DFT results

When the (10-10) surface of Pd2Te3 (space group P-3m1) (7.1 Å film) is calculated with PBEsol, the work function is 4.7 eV.
When a thin film exposing the (11-20) face of zirconium oxide (Zr3O) (≈11 Å thick, Zr → Hf substitution at the outermost Zr sites) is calculated with MVS, the work function is 3.6 eV.
When intermetallic CuInGa3(010) (space group P21/m) (film thickness 7.8 Å) is calculated with HSE06, the work function is 4.3 eV.
We ran HSE06 on intermetallic LaIrAl3(100) (space group I4mm) (film thickness 6.4 Å) and found that its work function is 3.8 eV.
When intermetallic ScAuIn(10-10) (space group P63/mmc) (film thickness 4.1 Å) is calculated with SOGGA, the work function is 3.2 eV.
We ran PBEsol on intermetallic Zr4CoAg(110) (space group P4/mmm) (film thickness 9.0 Å) and found that its work function is 3.8 eV.
We ran HISS on a thin film exposing the (110) face of FeSi (iron monosilicide) (≈14 Å thick, Fe → Os substitution at the outermost Fe sites) and found that its work function is 5.0 eV.
We ran HSE06 on intermetallic Ti4VPd3(110) (space group P4/mmm) (film thickness 8.1 Å) and found that its work function is 4.1 eV.
We ran PBEsol on intermetallic Ti2TaIr(110) (space group P4/mmm) (film thickness 6.5 Å) and found that its work function is 4.4 eV.
We ran v2-sregTM on the (100) surface of LaAg2Zn2 (space group I4/mmm) (8.5 Å film) and found that its work function is 3.6 eV.
We ran r²SCAN+rVV10 on intermetallic HfRhNiZn(100) (space group I-4m2) (film thickness 8.1 Å) and found that its work function is 4.4 eV.
We ran HSE12s on intermetallic MgScGa(10-10) (space group P63/mmc) (film thickness 16.4 Å) and found that its work function is 3.9 eV.
When intermetallic Hf3AuGa3(100) (space group C2/m) (film thickness 9.6 Å) is calculated with r2SCAN, the work function is 4.1 eV.
When the (110) surface of V3PN (space group Cmcm) (8.8 Å film) is calculated with HSE06, the work function is 3.8 eV.
When the (100) surface of LaPdZnGa2 (space group I-4m2) (4.3 Å film) is calculated with r2SCAN, the work function is 3.9 eV.
When intermetallic Sc2AuGa3(11-20) (space group P3m1) (film thickness 4.3 Å) is calculated with PBEsol, the work function is 4.4 eV.